Computed values

| Formula | System | Functional | Remark | Result |
|---|---|---|---|---|
| Mo(CO)6 on the α-cristobalite SiO2(101) facet with 4.9 Si–CH3 moieties per nm² | non-dissociative adsorption, θ = 0.61 nm⁻² | ωB97M-V//r2SCAN+rVV10 | not checked against measurements | adsorption energy (negative if bound) -0.43 eV |
| atom of fluorine adsorbed on OH- and H-functionalized Si(100)-2×1 (one of each on every dimer, OH groups aligned on the same side of the row) | at an adsorbate coverage of 0.85 per square nanometre | ωB97M-V//r2SCAN+rVV10 | not checked against measurements; a bond of the surface opens | adsorption energy (negative if bound) -3.91 eV; adsorption energy per half F2 molecule consumed, free F2 as reference -3.09 eV |